Simulation summary

With rev-vdW-DF2, we obtain for HfZr$_{3}$STe$_{7}$ [P3m1, trigonal] (+1.6% biaxial strain in the (0001) plane, other dimensions held) a N(E) within ~0.4 eV of E$_{F}$ of 0.339 states/eV per atom, an energy relative to the unstrained structure of 3.765 meV/atom and an average in-plane normal stress (+ tensile, − compressive) of 1.364 GPa.

Calculations on C$_{18}$H$_{8}$Se$_{4}$ [P2$_{1}$/c, monoclinic] (on the lattice of C18H8S4) with rVV10 yield a calculated smallest valence-to-conduction band gap at the same k-point of 1.464 eV.

Calculations on B$_{3}$P$_{2}$As [Pmm2, orthorhombic] (at 8 GPa) with SCAN0 yield a calculated smallest valence-to-conduction band gap at the same k-point of 2.740 eV.

With PBEsol+D3(BJ), we obtain for CH4N2Te [Pnma] a calculated band gap of 2.7 eV.

With DFT (PBEsol), we obtain for boron subphosphide (B$_{6}$P) [R$\bar{3}$m, rhombohedral] a calculated band gap of 2.4 eV. In experiments on B6P (R-3m), the band gap is 3.4 eV (rhombohedral, 298 K, indirect).

With DFT (PBEsol), we obtain for YSn$_{3}$ [Pm$\bar{3}$m, cubic] (on the lattice of USn3) a N(E) within ~0.2 eV of E$_{F}$ of 0.530 states/eV per atom, an average Fermi velocity of 7.462 10⁵ m/s, a G$_{H}$ of 28.26 GPa, a polycrystalline Young's modulus (Hill) of 76.54 GPa, an elastic stiffness constant C$_{11}$ of 106.5 GPa and an elastic stiffness constant C$_{12}$ of 77.89 GPa.

With MACE-MPA-0 (machine-learned potential), we obtain for Rh$_{6}$CuNiGa$_{8}$ [I4/mmm, tetragonal] (remark: without LO-TO splitting) a highest Γ-point phonon frequency of 211 cm^-1.

With TASK, we obtain for InGaTi$_{5}$Sb$_{7}$ [R3m, rhombohedral] a magnetization M of 0.4 μB per atom.